DFT results

monoclinic Ag2CdSnS4 [Pm] was studied in r2SCAN+rVV10, where its intensity reflection coefficient at 450 nm equals 24 %, its intensity reflection coefficient at 550 nm equals 22 %, its intensity reflection coefficient at 633 nm equals 22 % and its intensity reflection coefficient at 650 nm equals 22 %.
monoclinic Na2Ti3Cl8 [C2/m] was studied in r2SCAN+U, where its effective density of states in the valence band at 300 K equals 5.3e+20 cm^-3, its separation of the two highest valence bands in the VBM spin channel equals 0.03 eV and its absolute energy difference between the majority- and minority-spin VBMs equals 0.10 eV.